With GGA-PBEsol, we obtain for an atomically thin sheet of Bi₂PV₃C₆ (remark: doubtful: the cell and its end members may not have kept one structure) an energy of mixing from BiVC2 and PVC2 as such sheets of -69.53 meV/atom.